Crystal & Symmetry & Method & a-axis hole mass m$_h$,a [m₀] & b-axis hole effective mass [m₀] & m$_h$* (∥ c) [m₀] \\
\hline
orthorhombic Pr$_3$BiO$_7$ & Cmcm & r2SCAN & 0.94 & 3.3 & 7.6 \\